We ran DD-r2SCAN on the Be-Li pair (Be_i–Li_Ga) in wurtzite gallium nitride in P63mc, no. 186 (net spin 1 μB at charge +1 and 0 μB at charge 0) (remark: it has rearranged away from the named sites; the same atoms are lower as another defect; such values missed their lab check) and found that its 1D effective phonon energy ħΩ, charge +1, +1/0 CCD is 34 meV, its lattice relaxation energy in charge state 0, starting from the relaxed structure of charge state +1 is 0.74 eV, its Huang–Rhys factor S for relaxation in charge state 0 from the geometry of charge state +1 is 18, its 1D effective phonon energy ħΩ, charge 0, +1/0 CCD is 37 meV and its full width at half maximum of the emission band at 0 K for electron capture at charge +1 is 0.44 eV.